Relaxed structures from a DFT study of the reaction Ga(CH3)2* → GaCH3* + CH3* (decomposition of an adsorbed fragment; the group's CH3 moves to a surface Si atom that is three or more bonds from its site, and its Ga atom bonds to a surface Ge atom that is two bonds from its site) at the two atoms of one dimer (Si-Ga(CH3)2 and Si-CH3) on otherwise clean Si0.5Ge0.5(001)-2×1, strained to the lattice of Si (−2.0%)

They can include metastable forms and reference structures, such as a clean host or a free molecule. Learned potentials proposed many of the starting structures, and made any amorphous part.

A slab (C3GaGe55H41Si57), relaxed in r2SCAN+rVV10 with the first 64 atoms held:
157
Lattice="15.3748 0 0 0 15.3748 0 0 0 27.5" pbc="T T F"
H 1.922 0.803 6.033
H 5.766 0.766 6
H 9.609 0.803 6.033
H 13.453 0.766 6
H 1.922 3.04 6.033
H 9.609 3.04 6.033
H 5.766 3.078 6
H 13.453 3.078 6
H 1.922 4.647 6.033
H 5.766 4.647 6.033
H 9.609 4.61 6
H 13.453 4.61 6
H 1.922 6.884 6.033
H 5.766 6.884 6.033
H 9.609 6.922 6
H 13.453 6.922 6
H 1.922 8.453 6
H 5.766 8.453 6
H 9.609 8.453 6
H 13.453 8.491 6.033
H 13.453 10.728 6.033
H 1.922 10.765 6
H 5.766 10.765 6
H 9.609 10.765 6
H 1.922 12.335 6.033
H 5.766 12.335 6.033
H 9.609 12.297 6
H 13.453 12.335 6.033
H 1.922 14.571 6.033
H 5.766 14.571 6.033
H 9.609 14.609 6
H 13.453 14.571 6.033
Si 1.922 1.922 7.018
Ge 5.766 1.922 7.018
Si 9.609 1.922 7.018
Ge 13.453 1.922 7.018
Si 1.922 5.766 7.018
Si 5.766 5.766 7.018
Ge 9.609 5.766 7.018
Ge 13.453 5.766 7.018
Ge 1.922 9.609 7.018
Ge 5.766 9.609 7.018
Ge 9.609 9.609 7.018
Si 13.453 9.609 7.018
Si 1.922 13.453 7.018
Si 5.766 13.453 7.018
Ge 9.609 13.453 7.018
Si 13.453 13.453 7.018
Si 0 1.922 8.424
Ge 3.844 1.922 8.424
Si 7.687 1.922 8.424
Ge 11.531 1.922 8.424
Ge 0 5.766 8.424
Si 3.844 5.766 8.424
Ge 7.687 5.766 8.424
Ge 11.531 5.766 8.424
Ge 0 9.609 8.424
Si 3.844 9.609 8.424
Si 7.687 9.609 8.424
Si 11.531 9.609 8.424
Ge 0 13.453 8.424
Ge 3.844 13.453 8.424
Si 7.687 13.453 8.424
Si 11.531 13.453 8.424
Si 7.668 0.002 9.799
Si 15.315 0.027 9.812
Ge 7.669 3.816 9.83
Si 11.615 3.836 9.812
Ge 15.337 3.815 9.842
Si 3.891 3.862 9.781
Ge 3.827 7.693 9.812
Ge 7.664 7.714 9.844
Ge 11.554 7.731 9.832
Si 15.35 7.689 9.82
Ge 3.883 11.5 9.843
Si 7.7 11.526 9.78
Si 11.544 11.526 9.793
Si 15.358 11.532 9.82
Ge 3.84 0.001 9.881
Ge 11.528 15.348 9.872
Si 1.845 0.023 11.144
Ge 1.982 3.811 11.145
Ge 9.678 3.783 11.128
Si 1.872 7.714 11.14
Si 1.904 11.509 11.119
Si 9.608 11.512 11.122
Si 9.541 0.002 11.191
Si 9.613 7.752 11.154
Ge 5.797 0 11.339
Si 13.459 0.001 11.296
Ge 5.735 3.821 11.305
Si 13.447 3.824 11.297
Ge 5.728 7.708 11.326
Ge 13.484 7.726 11.312
Ge 5.844 11.516 11.312
Ge 13.458 11.541 11.284
Ge 9.753 5.788 12.417
Si 1.911 1.89 12.519
Ge 1.942 5.786 12.539
Si 1.897 9.625 12.466
Si 9.596 9.627 12.526
Ge 1.903 13.444 12.497
Si 9.582 13.422 12.471
Si 9.533 1.91 12.559
Si 13.431 1.918 12.674
Ge 13.517 5.746 12.749
Si 13.485 13.483 12.713
Ge 5.753 5.762 12.759
Ge 5.763 9.608 12.845
Si 13.46 9.637 12.76
Ge 5.792 13.432 12.825
Ge 5.74 1.924 12.852
Ge 7.884 5.767 13.886
Ge 0.027 1.861 14.034
Ge 11.446 2.004 14.017
Si 0.09 9.543 13.998
Si 3.666 9.691 14.03
Ge 11.461 13.317 14.001
Si 3.678 1.979 14.069
Ge 11.498 5.79 14.089
Si 0.105 5.916 14.109
Si 7.805 9.537 14.139
Ge 11.428 9.655 14.051
Si 3.74 13.265 14.086
Si 7.842 13.522 14.086
Si 0.039 13.568 14.072
Ge 7.788 1.896 14.223
Ge 3.793 5.625 14.223
Si 0.944 3.889 14.829
Si 2.805 7.679 14.813
Si 0.94 11.561 14.778
Si 8.756 11.534 14.869
Ge 2.846 15.299 14.887
Ge 10.505 15.342 14.886
Si 10.858 3.889 15.349
Si 8.493 7.602 15.339
Si 10.882 7.715 15.319
Ge 8.426 3.962 15.488
Si 0.576 7.763 15.519
Si 8.239 15.313 15.613
Ge 3.194 3.723 15.73
Ge 3.21 11.472 15.662
Ge 11.038 11.522 15.683
Ge 0.464 15.37 15.689
Ga 7.466 5.904 16.755
H 12.766 3.732 16.936
C 11.679 3.755 17.039
H 12.691 7.731 17.021
C 11.601 7.784 17.059
H 5.191 6.85 17.424
H 11.361 2.839 17.541
H 5.171 5.069 17.546
H 11.322 8.723 17.544
H 11.411 4.602 17.673
C 5.761 5.968 17.72
H 11.232 6.961 17.672
H 5.983 6.042 18.787

A slab (C3GaGe55H41Si57), relaxed in r2SCAN+rVV10 with the first 64 atoms held:
157
Lattice="15.3748 0 0 0 15.3748 0 0 0 27.5" pbc="T T F"
H 1.922 0.803 6.033
H 5.766 0.766 6
H 9.609 0.803 6.033
H 13.453 0.766 6
H 1.922 3.04 6.033
H 9.609 3.04 6.033
H 5.766 3.078 6
H 13.453 3.078 6
H 1.922 4.647 6.033
H 5.766 4.647 6.033
H 9.609 4.61 6
H 13.453 4.61 6
H 1.922 6.884 6.033
H 5.766 6.884 6.033
H 9.609 6.922 6
H 13.453 6.922 6
H 1.922 8.453 6
H 5.766 8.453 6
H 9.609 8.453 6
H 13.453 8.491 6.033
H 13.453 10.728 6.033
H 1.922 10.765 6
H 5.766 10.765 6
H 9.609 10.765 6
H 1.922 12.335 6.033
H 5.766 12.335 6.033
H 9.609 12.297 6
H 13.453 12.335 6.033
H 1.922 14.571 6.033
H 5.766 14.571 6.033
H 9.609 14.609 6
H 13.453 14.571 6.033
Si 1.922 1.922 7.018
Ge 5.766 1.922 7.018
Si 9.609 1.922 7.018
Ge 13.453 1.922 7.018
Si 1.922 5.766 7.018
Si 5.766 5.766 7.018
Ge 9.609 5.766 7.018
Ge 13.453 5.766 7.018
Ge 1.922 9.609 7.018
Ge 5.766 9.609 7.018
Ge 9.609 9.609 7.018
Si 13.453 9.609 7.018
Si 1.922 13.453 7.018
Si 5.766 13.453 7.018
Ge 9.609 13.453 7.018
Si 13.453 13.453 7.018
Si 0 1.922 8.424
Ge 3.844 1.922 8.424
Si 7.687 1.922 8.424
Ge 11.531 1.922 8.424
Ge 0 5.766 8.424
Si 3.844 5.766 8.424
Ge 7.687 5.766 8.424
Ge 11.531 5.766 8.424
Ge 0 9.609 8.424
Si 3.844 9.609 8.424
Si 7.687 9.609 8.424
Si 11.531 9.609 8.424
Ge 0 13.453 8.424
Ge 3.844 13.453 8.424
Si 7.687 13.453 8.424
Si 11.531 13.453 8.424
Si 7.668 0.002 9.799
Si 15.315 0.027 9.812
Ge 7.669 3.816 9.829
Si 11.614 3.836 9.812
Ge 15.336 3.814 9.84
Si 3.891 3.862 9.781
Ge 3.827 7.693 9.812
Ge 7.665 7.715 9.844
Ge 11.554 7.73 9.832
Si 15.35 7.69 9.82
Ge 3.883 11.5 9.843
Si 7.7 11.526 9.78
Si 11.544 11.526 9.793
Si 15.359 11.532 9.82
Ge 3.84 0.001 9.882
Ge 11.528 15.348 9.873
Si 1.846 0.022 11.145
Ge 1.98 3.809 11.141
Ge 9.678 3.784 11.129
Si 1.872 7.715 11.139
Si 1.904 11.508 11.119
Si 9.608 11.513 11.122
Si 9.541 0.002 11.191
Si 9.613 7.752 11.155
Ge 5.797 0 11.34
Si 13.46 0.001 11.295
Ge 5.736 3.822 11.305
Si 13.447 3.825 11.297
Ge 5.729 7.709 11.326
Ge 13.484 7.726 11.312
Ge 5.845 11.516 11.313
Ge 13.459 11.54 11.284
Ge 9.75 5.788 12.419
Si 1.912 1.89 12.518
Ge 1.935 5.785 12.531
Si 1.897 9.624 12.468
Si 9.597 9.627 12.526
Ge 1.903 13.443 12.496
Si 9.581 13.423 12.471
Si 9.533 1.911 12.56
Si 13.432 1.918 12.673
Ge 13.518 5.747 12.748
Si 13.486 13.482 12.712
Ge 5.753 5.764 12.759
Ge 5.763 9.609 12.846
Si 13.462 9.637 12.76
Ge 5.792 13.432 12.826
Ge 5.74 1.925 12.852
Ge 7.882 5.769 13.891
Ge 0.027 1.861 14.034
Ge 11.447 2.005 14.017
Si 0.091 9.541 14.001
Si 3.667 9.693 14.033
Ge 11.43 9.657 14.049
Ge 11.461 13.317 14
Si 3.679 1.983 14.069
Ge 11.498 5.789 14.088
Si 0.105 5.916 14.109
Si 7.808 9.539 14.139
Si 3.74 13.267 14.086
Si 7.842 13.522 14.087
Si 0.04 13.566 14.072
Ge 7.788 1.896 14.224
Ge 3.782 5.627 14.207
Si 0.947 3.888 14.828
Si 2.806 7.683 14.817
Si 0.94 11.559 14.782
Si 8.756 11.535 14.871
Ge 2.846 15.301 14.885
Ge 10.507 15.342 14.886
Si 10.858 3.89 15.348
Si 8.496 7.603 15.338
Si 10.885 7.716 15.317
Ge 8.426 3.965 15.488
Si 0.576 7.761 15.523
Si 8.242 15.313 15.612
Ge 3.199 3.729 15.728
Ge 3.211 11.474 15.663
Ge 11.04 11.523 15.683
Ge 0.464 15.37 15.687
Ga 7.486 5.908 16.773
H 12.766 3.736 16.938
C 11.679 3.756 17.039
H 12.697 7.748 17.015
H 4.964 5.794 17.059
C 11.606 7.788 17.055
H 11.363 2.838 17.54
H 11.317 8.72 17.545
H 11.406 4.601 17.674
C 5.788 5.984 17.75
H 11.249 6.956 17.666
H 5.66 6.972 18.193
H 5.759 5.221 18.527

A slab (C3GaGe55H41Si57), relaxed in r2SCAN+rVV10 with the first 64 atoms held:
157
Lattice="15.3748 0 0 0 15.3748 0 0 0 27.5" pbc="T T F"
H 1.922 0.803 6.033
H 5.766 0.766 6
H 9.609 0.803 6.033
H 13.453 0.766 6
H 1.922 3.04 6.033
H 9.609 3.04 6.033
H 5.766 3.078 6
H 13.453 3.078 6
H 1.922 4.647 6.033
H 5.766 4.647 6.033
H 9.609 4.61 6
H 13.453 4.61 6
H 1.922 6.884 6.033
H 5.766 6.884 6.033
H 9.609 6.922 6
H 13.453 6.922 6
H 1.922 8.453 6
H 5.766 8.453 6
H 9.609 8.453 6
H 13.453 8.491 6.033
H 13.453 10.728 6.033
H 1.922 10.765 6
H 5.766 10.765 6
H 9.609 10.765 6
H 1.922 12.335 6.033
H 5.766 12.335 6.033
H 9.609 12.297 6
H 13.453 12.335 6.033
H 1.922 14.571 6.033
H 5.766 14.571 6.033
H 9.609 14.609 6
H 13.453 14.571 6.033
Si 1.922 1.922 7.018
Ge 5.766 1.922 7.018
Si 9.609 1.922 7.018
Ge 13.453 1.922 7.018
Si 1.922 5.766 7.018
Si 5.766 5.766 7.018
Ge 9.609 5.766 7.018
Ge 13.453 5.766 7.018
Ge 1.922 9.609 7.018
Ge 5.766 9.609 7.018
Ge 9.609 9.609 7.018
Si 13.453 9.609 7.018
Si 1.922 13.453 7.018
Si 5.766 13.453 7.018
Ge 9.609 13.453 7.018
Si 13.453 13.453 7.018
Si 0 1.922 8.424
Ge 3.844 1.922 8.424
Si 7.687 1.922 8.424
Ge 11.531 1.922 8.424
Ge 0 5.766 8.424
Si 3.844 5.766 8.424
Ge 7.687 5.766 8.424
Ge 11.531 5.766 8.424
Ge 0 9.609 8.424
Si 3.844 9.609 8.424
Si 7.687 9.609 8.424
Si 11.531 9.609 8.424
Ge 0 13.453 8.424
Ge 3.844 13.453 8.424
Si 7.687 13.453 8.424
Si 11.531 13.453 8.424
Si 7.666 0 9.795
Si 15.315 0.031 9.813
Ge 7.675 3.816 9.839
Ge 15.323 3.816 9.849
Si 3.897 3.871 9.794
Si 11.589 3.85 9.842
Ge 3.827 7.684 9.814
Ge 7.663 7.714 9.842
Ge 11.552 7.709 9.834
Si 15.35 7.684 9.821
Ge 3.882 11.507 9.832
Si 7.7 11.528 9.77
Si 11.568 11.539 9.767
Si 15.372 11.534 9.814
Ge 11.532 15.341 9.868
Ge 3.838 15.37 9.879
Si 1.845 0.029 11.146
Ge 1.975 3.814 11.144
Si 1.872 7.713 11.14
Si 1.912 11.512 11.118
Si 9.636 11.544 11.064
Ge 9.651 3.817 11.197
Si 9.61 7.703 11.153
Si 9.544 15.335 11.176
Si 13.46 0.015 11.296
Ge 5.754 3.847 11.33
Si 13.433 3.835 11.32
Ge 5.731 7.69 11.329
Ge 13.483 7.702 11.314
Ge 5.835 11.536 11.291
Ge 13.471 11.55 11.265
Ge 5.794 15.356 11.333
Si 9.696 9.64 12.385
Si 1.922 1.895 12.524
Si 9.589 1.861 12.533
Ge 1.909 5.787 12.538
Si 1.924 9.626 12.463
Ge 1.894 13.448 12.494
Si 9.521 13.395 12.48
Ge 9.614 5.809 12.57
Si 13.43 1.923 12.696
Si 13.516 9.638 12.716
Si 13.491 13.488 12.695
Ge 5.718 1.916 12.819
Ge 13.461 5.748 12.802
Ge 5.76 5.777 12.834
Ge 5.768 9.618 12.786
Ge 5.806 13.427 12.846
Si 7.913 9.633 13.846
Ge 11.439 13.404 13.928
Ge 0.039 1.88 14.037
Si 0.117 9.552 13.987
Ge 11.489 9.584 13.965
Si 3.696 9.706 14.029
Ge 7.783 1.78 14.13
Si 3.685 1.998 14.085
Ge 11.461 2.065 14.079
Si 0.082 5.925 14.126
Si 3.736 13.282 14.07
Si 7.84 13.444 14.149
Si 0.032 13.586 14.075
Ge 3.753 5.641 14.219
Ge 11.426 5.738 14.167
Ge 7.764 5.909 14.24
Si 0.954 3.907 14.844
Si 2.807 7.706 14.821
Si 0.941 11.579 14.765
Ge 10.495 0.017 14.903
Ge 2.854 15.313 14.888
Ge 8.75 3.832 15.014
Si 10.884 7.741 15.331
Si 8.389 11.434 15.298
Ge 10.827 11.495 15.303
Si 8.494 7.919 15.367
Si 0.577 7.783 15.522
Si 11.051 3.856 15.647
Ge 3.208 11.494 15.645
Si 8.217 15.282 15.619
Ge 0.471 0.013 15.69
Ge 3.209 3.748 15.752
Ga 7.446 9.677 16.707
H 12.719 7.852 17.002
H 5.011 9.08 17.005
H 12.736 11.573 16.99
C 11.63 7.788 17.059
C 11.653 11.656 17.081
H 11.4 12.629 17.501
H 11.371 6.872 17.595
H 11.26 8.637 17.634
C 5.759 9.498 17.685
H 11.286 10.876 17.746
H 5.395 10.45 18.066
H 5.897 8.794 18.508

A slab (C3GaGe55H41Si57), relaxed in r2SCAN+rVV10 with the first 64 atoms held:
157
Lattice="15.3748 0 0 0 15.3748 0 0 0 27.5" pbc="T T F"
H 1.922 0.803 6.033
H 5.766 0.766 6
H 9.609 0.803 6.033
H 13.453 0.766 6
H 1.922 3.04 6.033
H 9.609 3.04 6.033
H 5.766 3.078 6
H 13.453 3.078 6
H 1.922 4.647 6.033
H 5.766 4.647 6.033
H 9.609 4.61 6
H 13.453 4.61 6
H 1.922 6.884 6.033
H 5.766 6.884 6.033
H 9.609 6.922 6
H 13.453 6.922 6
H 1.922 8.453 6
H 5.766 8.453 6
H 9.609 8.453 6
H 13.453 8.491 6.033
H 13.453 10.728 6.033
H 1.922 10.765 6
H 5.766 10.765 6
H 9.609 10.765 6
H 1.922 12.335 6.033
H 5.766 12.335 6.033
H 9.609 12.297 6
H 13.453 12.335 6.033
H 1.922 14.571 6.033
H 5.766 14.571 6.033
H 9.609 14.609 6
H 13.453 14.571 6.033
Si 1.922 1.922 7.018
Ge 5.766 1.922 7.018
Si 9.609 1.922 7.018
Ge 13.453 1.922 7.018
Si 1.922 5.766 7.018
Si 5.766 5.766 7.018
Ge 9.609 5.766 7.018
Ge 13.453 5.766 7.018
Ge 1.922 9.609 7.018
Ge 5.766 9.609 7.018
Ge 9.609 9.609 7.018
Si 13.453 9.609 7.018
Si 1.922 13.453 7.018
Si 5.766 13.453 7.018
Ge 9.609 13.453 7.018
Si 13.453 13.453 7.018
Si 0 1.922 8.424
Ge 3.844 1.922 8.424
Si 7.687 1.922 8.424
Ge 11.531 1.922 8.424
Ge 0 5.766 8.424
Si 3.844 5.766 8.424
Ge 7.687 5.766 8.424
Ge 11.531 5.766 8.424
Ge 0 9.609 8.424
Si 3.844 9.609 8.424
Si 7.687 9.609 8.424
Si 11.531 9.609 8.424
Ge 0 13.453 8.424
Ge 3.844 13.453 8.424
Si 7.687 13.453 8.424
Si 11.531 13.453 8.424
Si 7.665 0 9.796
Si 15.315 0.03 9.812
Ge 7.673 3.816 9.84
Ge 15.322 3.817 9.847
Si 3.897 3.871 9.796
Si 11.587 3.851 9.841
Ge 3.828 7.683 9.814
Ge 7.662 7.714 9.842
Ge 11.551 7.709 9.833
Si 15.351 7.684 9.821
Si -0.001 11.534 9.814
Ge 3.883 11.508 9.832
Si 7.7 11.528 9.77
Si 11.568 11.539 9.766
Ge 11.531 15.341 9.868
Ge 3.839 15.371 9.88
Si 1.845 0.029 11.144
Ge 1.974 3.815 11.145
Si 1.873 7.713 11.141
Si 1.913 11.512 11.118
Si 9.637 11.544 11.063
Ge 9.649 3.818 11.196
Si 9.609 7.702 11.152
Si 9.544 15.336 11.178
Si 13.459 0.013 11.293
Ge 5.754 3.845 11.334
Si 13.432 3.837 11.317
Ge 5.731 7.688 11.331
Ge 13.483 7.703 11.312
Ge 5.835 11.538 11.292
Ge 13.471 11.549 11.262
Ge 5.794 15.357 11.337
Si 9.696 9.64 12.382
Si 1.915 1.895 12.521
Si 9.588 1.863 12.534
Ge 1.905 5.787 12.54
Si 1.926 9.626 12.464
Ge 1.896 13.448 12.494
Si 9.523 13.395 12.481
Ge 9.612 5.809 12.571
Si 13.429 1.923 12.687
Si 13.515 9.638 12.714
Si 13.492 13.486 12.691
Ge 5.718 1.916 12.827
Ge 13.458 5.75 12.798
Ge 5.759 5.774 12.841
Ge 5.768 9.618 12.785
Ge 5.808 13.429 12.85
Si 7.914 9.634 13.843
Ge 11.444 13.4 13.927
Ge 0.032 1.88 14.033
Si 0.116 9.553 13.985
Ge 11.488 9.583 13.962
Si 3.698 9.703 14.031
Ge 7.787 1.78 14.137
Si 3.675 1.998 14.083
Ge 11.465 2.067 14.072
Si 0.077 5.926 14.124
Si 3.737 13.282 14.074
Si 0.031 13.585 14.072
Ge 3.748 5.635 14.223
Ge 11.426 5.74 14.167
Ge 7.766 5.907 14.244
Si 7.845 13.444 14.151
Si 2.801 7.703 14.816
Si 0.94 11.579 14.763
Ge 10.511 0.017 14.899
Si 0.935 3.906 14.851
Ge 2.841 15.311 14.883
Ge 8.763 3.832 15.02
Si 10.884 7.744 15.332
Si 8.39 11.433 15.296
Ge 10.827 11.493 15.303
Si 8.492 7.921 15.367
Si 0.573 7.783 15.52
Si 11.069 3.855 15.647
Ge 3.205 11.492 15.646
Si 8.239 15.279 15.619
Ge 0.459 0.013 15.687
Ge 3.192 3.743 15.754
Ga 7.449 9.68 16.712
H 12.724 7.865 16.995
H 12.722 11.495 17.012
C 11.635 7.799 17.057
C 11.645 11.646 17.086
H 5.079 8.9 17.174
H 11.447 12.643 17.481
H 11.381 6.884 17.598
H 11.267 8.65 17.631
C 5.778 9.533 17.725
H 11.221 10.907 17.763
H 5.321 10.505 17.903
H 5.994 9.048 18.679

A slab (C3GaGe55H43Si57), relaxed in r2SCAN+rVV10 with the first 64 atoms held:
159
Lattice="15.3748 0 0 0 15.3748 0 0 0 27.5" pbc="T T F"
H 1.922 0.803 6.033
H 5.766 0.766 6
H 9.609 0.803 6.033
H 13.453 0.766 6
H 1.922 3.04 6.033
H 9.609 3.04 6.033
H 5.766 3.078 6
H 13.453 3.078 6
H 1.922 4.647 6.033
H 5.766 4.647 6.033
H 9.609 4.61 6
H 13.453 4.61 6
H 1.922 6.884 6.033
H 5.766 6.884 6.033
H 9.609 6.921 6
H 13.453 6.921 6
H 1.922 8.453 6
H 5.766 8.453 6
H 9.609 8.453 6
H 13.453 8.491 6.033
H 13.453 10.728 6.033
H 1.922 10.765 6
H 5.766 10.765 6
H 9.609 10.765 6
H 1.922 12.335 6.033
H 5.766 12.335 6.033
H 9.609 12.297 6
H 13.453 12.335 6.033
H 1.922 14.571 6.033
H 5.766 14.571 6.033
H 9.609 14.609 6
H 13.453 14.571 6.033
Si 1.922 1.922 7.018
Ge 5.766 1.922 7.018
Si 9.609 1.922 7.018
Ge 13.453 1.922 7.018
Si 1.922 5.766 7.018
Si 5.766 5.766 7.018
Ge 9.609 5.766 7.018
Ge 13.453 5.766 7.018
Ge 1.922 9.609 7.018
Ge 5.766 9.609 7.018
Ge 9.609 9.609 7.018
Si 13.453 9.609 7.018
Si 1.922 13.453 7.018
Si 5.766 13.453 7.018
Ge 9.609 13.453 7.018
Si 13.453 13.453 7.018
Si 0 1.922 8.424
Ge 3.844 1.922 8.424
Si 7.687 1.922 8.424
Ge 11.531 1.922 8.424
Ge 0 5.766 8.424
Si 3.844 5.766 8.424
Ge 7.687 5.766 8.424
Ge 11.531 5.766 8.424
Ge 0 9.609 8.424
Si 3.844 9.609 8.424
Si 7.687 9.609 8.424
Si 11.531 9.609 8.424
Ge 0 13.453 8.424
Ge 3.844 13.453 8.424
Si 7.687 13.453 8.424
Si 11.531 13.453 8.424
Si 7.669 -0.001 9.799
Si 15.318 0.027 9.81
Ge 7.665 3.818 9.837
Ge 15.323 3.816 9.848
Si 3.896 3.87 9.794
Si 11.582 3.851 9.837
Ge 3.834 7.683 9.814
Ge 7.671 7.71 9.846
Ge 11.554 7.709 9.831
Si 15.356 7.684 9.817
Ge 3.881 11.508 9.831
Si 7.698 11.53 9.769
Si 11.566 11.54 9.766
Si 15.371 11.535 9.814
Ge 11.528 15.34 9.869
Ge 3.842 15.37 9.88
Si 1.847 0.029 11.143
Ge 1.974 3.814 11.144
Si 1.877 7.714 11.138
Si 1.911 11.513 11.118
Si 9.635 11.551 11.063
Ge 9.644 3.833 11.187
Si 9.621 7.691 11.161
Si 9.546 15.343 11.188
Si 13.46 0.005 11.288
Ge 5.746 3.844 11.335
Si 13.426 3.834 11.31
Ge 5.735 7.681 11.331
Ge 13.488 7.705 11.303
Ge 5.833 11.536 11.291
Ge 13.468 11.55 11.264
Ge 5.796 15.359 11.338
Si 9.684 9.641 12.371
Si 1.917 1.894 12.522
Si 9.552 1.885 12.517
Ge 1.91 5.79 12.538
Si 1.922 9.626 12.462
Ge 1.896 13.45 12.493
Si 9.524 13.398 12.493
Ge 9.589 5.808 12.58
Si 13.435 1.916 12.673
Si 13.516 9.637 12.711
Si 13.49 13.484 12.701
Ge 5.725 1.913 12.829
Ge 5.768 5.772 12.844
Ge 13.466 5.751 12.785
Ge 5.764 9.615 12.779
Ge 5.806 13.427 12.848
Si 7.907 9.626 13.839
Ge 11.478 9.577 13.939
Ge 0.031 1.874 14.033
Ge 11.447 1.995 14.009
Si 0.114 9.551 13.986
Si 3.695 9.698 14.027
Ge 11.444 13.4 13.955
Ge 7.798 1.841 14.131
Si 3.681 1.99 14.08
Ge 11.436 5.793 14.144
Si 0.079 5.926 14.12
Si 3.735 13.278 14.074
Si 0.034 13.583 14.074
Ge 3.755 5.632 14.22
Ge 7.785 5.848 14.228
Si 7.839 13.434 14.158
Si 0.942 3.903 14.838
Si 2.803 7.696 14.814
Si 0.942 11.575 14.766
Ge 2.843 15.307 14.887
Ge 10.452 15.368 14.912
Si 10.848 7.768 15.33
Si 8.454 7.891 15.348
Si 8.371 11.419 15.306
Ge 10.803 11.471 15.276
Ge 8.427 3.819 15.414
Si 10.858 3.848 15.378
Si 0.573 7.78 15.519
Ge 3.208 11.486 15.644
Si 8.187 15.305 15.594
Ge 0.461 0.01 15.689
Ge 3.193 3.738 15.745
Ga 7.44 9.65 16.709
H 11.445 11.511 16.672
H 7.906 3.771 16.862
H 12.725 3.75 17.02
H 12.693 7.826 16.994
C 11.604 7.903 17.05
C 11.636 3.712 17.087
H 5.027 8.995 17.089
H 11.349 8.861 17.507
H 11.351 2.77 17.559
H 11.302 4.53 17.728
H 11.234 7.108 17.7
C 5.763 9.511 17.712
H 5.367 10.484 17.997
H 5.934 8.904 18.603

A slab (C3GaGe55H41Si57), relaxed in r2SCAN+rVV10 with the first 64 atoms held:
157
Lattice="15.3748 0 0 0 15.3748 0 0 0 27.5" pbc="T T F"
H 1.922 0.803 6.033
H 5.766 0.766 6
H 9.609 0.803 6.033
H 13.453 0.766 6
H 1.922 3.04 6.033
H 9.609 3.04 6.033
H 5.766 3.078 6
H 13.453 3.078 6
H 1.922 4.647 6.033
H 5.766 4.647 6.033
H 9.609 4.61 6
H 13.453 4.61 6
H 1.922 6.884 6.033
H 5.766 6.884 6.033
H 9.609 6.921 6
H 13.453 6.921 6
H 1.922 8.453 6
H 5.766 8.453 6
H 9.609 8.453 6
H 13.453 8.491 6.033
H 13.453 10.728 6.033
H 1.922 10.765 6
H 5.766 10.765 6
H 9.609 10.765 6
H 1.922 12.335 6.033
H 5.766 12.335 6.033
H 9.609 12.297 6
H 13.453 12.335 6.033
H 1.922 14.571 6.033
H 5.766 14.571 6.033
H 9.609 14.609 6
H 13.453 14.571 6.033
Si 1.922 1.922 7.018
Ge 5.766 1.922 7.018
Si 9.609 1.922 7.018
Ge 13.453 1.922 7.018
Si 1.922 5.766 7.018
Si 5.766 5.766 7.018
Ge 9.609 5.766 7.018
Ge 13.453 5.766 7.018
Ge 1.922 9.609 7.018
Ge 5.766 9.609 7.018
Ge 9.609 9.609 7.018
Si 13.453 9.609 7.018
Si 1.922 13.453 7.018
Si 5.766 13.453 7.018
Ge 9.609 13.453 7.018
Si 13.453 13.453 7.018
Si 0 1.922 8.424
Ge 3.844 1.922 8.424
Si 7.687 1.922 8.424
Ge 11.531 1.922 8.424
Ge 0 5.766 8.424
Si 3.844 5.766 8.424
Ge 7.687 5.766 8.424
Ge 11.531 5.766 8.424
Ge 0 9.609 8.424
Si 3.844 9.609 8.424
Si 7.687 9.609 8.424
Si 11.531 9.609 8.424
Ge 0 13.453 8.424
Ge 3.844 13.453 8.424
Si 7.687 13.453 8.424
Si 11.531 13.453 8.424
Si 7.67 -0.001 9.8
Si 15.318 0.027 9.809
Ge 7.664 3.818 9.838
Ge 15.321 3.817 9.848
Si 3.895 3.87 9.794
Si 11.581 3.851 9.839
Ge 3.832 7.683 9.811
Ge 7.67 7.71 9.847
Ge 11.554 7.709 9.831
Si 15.357 7.684 9.816
Ge 3.881 11.508 9.831
Si 7.7 11.53 9.771
Si 11.569 11.54 9.766
Si 15.372 11.535 9.814
Ge 11.527 15.34 9.871
Ge 3.84 15.371 9.879
Si 1.847 0.029 11.143
Ge 1.973 3.814 11.144
Si 1.877 7.714 11.138
Si 1.912 11.513 11.118
Si 9.639 11.555 11.065
Ge 9.641 3.832 11.19
Si 9.622 7.694 11.162
Si 9.545 15.344 11.195
Si 13.462 0.004 11.286
Ge 5.745 3.844 11.334
Si 13.426 3.834 11.312
Ge 5.732 7.681 11.328
Ge 13.49 7.703 11.301
Ge 5.832 11.536 11.291
Ge 13.469 11.551 11.264
Ge 5.795 15.358 11.335
Si 9.681 9.647 12.371
Si 1.915 1.894 12.522
Si 9.557 1.889 12.528
Ge 1.909 5.789 12.537
Si 1.922 9.626 12.462
Ge 1.894 13.45 12.492
Si 9.519 13.395 12.501
Ge 9.595 5.804 12.585
Si 13.438 1.913 12.673
Si 13.52 9.635 12.708
Si 13.493 13.485 12.699
Ge 5.721 1.912 12.826
Ge 5.763 5.774 12.841
Ge 13.468 5.752 12.786
Ge 5.761 9.613 12.777
Ge 5.802 13.427 12.846
Si 7.902 9.626 13.836
Ge 11.487 9.566 13.939
Ge 0.031 1.873 14.035
Ge 11.455 1.991 14.015
Si 0.115 9.548 13.987
Si 3.695 9.698 14.026
Ge 11.452 13.391 13.96
Ge 7.785 1.837 14.136
Si 3.68 1.991 14.078
Si 0.08 5.925 14.12
Si 3.733 13.278 14.073
Si 0.035 13.582 14.073
Ge 3.753 5.633 14.219
Ge 11.441 5.79 14.15
Ge 7.774 5.856 14.23
Si 7.83 13.432 14.159
Si 0.942 3.902 14.84
Si 2.801 7.697 14.814
Si 0.94 11.574 14.767
Ge 2.846 15.308 14.886
Ge 10.453 15.362 14.902
Si 10.843 7.765 15.332
Si 8.451 7.896 15.346
Si 8.35 11.417 15.306
Ge 10.798 11.463 15.287
Ge 8.421 3.822 15.422
Si 10.865 3.844 15.381
Si 0.571 7.778 15.521
Ge 3.207 11.486 15.644
Si 8.186 15.299 15.589
Ge 0.463 0.008 15.689
Ge 3.195 3.739 15.745
Ga 7.423 9.648 16.708
H 12.751 3.726 16.992
H 12.683 7.818 17.003
C 11.663 3.714 17.081
C 11.595 7.914 17.052
H 5.013 8.992 17.116
H 11.355 8.887 17.485
H 11.366 2.784 17.572
H 11.359 4.548 17.716
H 11.208 7.139 17.716
C 5.758 9.503 17.73
H 5.37 10.477 18.023
H 5.941 8.894 18.617
